{"formula": "bixbyite scandium oxide", "case": "complex of an interstitial H atom and an Al atom occupying a Sc lattice site, charge +1, C1 symmetry, local vibrational mode: the highest of 3, mainly a stretch of O-H", "xc": "RPBE at r2SCAN's lattice", "remark": "rough, as the stretch pulls hard on its neighbours", "wave number within the harmonic approximation [cm^-1]": 3095}
{"formula": "β-Si3N4(0001) with 6.0 NH2/nm² and 6.0 NH/nm²", "case": "band of the bend of CH bonded to two C and Ru (mixed with the C-C stretch of CH bonded to two C and Ru; the 2nd highest in wavenumber of 4 such; one mode per cell) at the reacting site after the step N-H* + Ru(EtCp)(dmpd) → N-Ru(EtCp)* + Hdmpd (dmpd = 2,4-dimethylpentadienyl), 1.5 nm² cell", "xc": "r2SCAN+rVV10", "remark": "such values missed their lab check in r2SCAN+rVV10; the product may have lower forms", "wave number (harmonic) [cm^-1]": 1236}